r2SCAN+U, scaled to measurement run on CaTi(BO3)2 (No. 148) finished: energy of Mn²⁺'s emission from r2SCAN+U = 2.22 eV
r2SCAN+U, scaled to measurement run on Na2MgAlF7 weberite finished: energy of Mn²⁺'s emission from r2SCAN+U = 2.01 eV
r2SCAN+U, scaled to measurement run on Ca6GeO8 (No. 225) finished: energy of Mn²⁺'s emission from r2SCAN+U = 1.94 eV
r2SCAN+U, scaled to measurement run on Ca2SnBr6 (No. 166) finished: energy of Mn²⁺'s emission from r2SCAN+U = 2.05 eV
r2SCAN+U, scaled to measurement run on La2ZnSnO6 (No. 14) finished: energy of Mn²⁺'s emission from r2SCAN+U = 1.80 eV
r2SCAN+U, scaled to measurement run on MgCd2Zn2S5 (No. 119) finished: energy of Mn²⁺'s emission from r2SCAN+U = 2.29 eV
r2SCAN+U, scaled to measurement run on rock-salt MgSe (Fm-3m) finished: energy of Mn²⁺'s emission from r2SCAN+U = 1.93 eV
r2SCAN+U, scaled to measurement run on Ba2CaTeO6 (Fm-3m) finished: energy of Mn²⁺'s emission from r2SCAN+U = 2.32 eV